First-principles data

melt-quenched amorphous (SiO2)0.613(Al2O3)0.227(CaO)0.16 | r2SCAN with HSE06's shift (remark: a learned potential made the glass) | theoretical Tauc gap: 6.476 eV | index of refraction at 633 nm: 1.578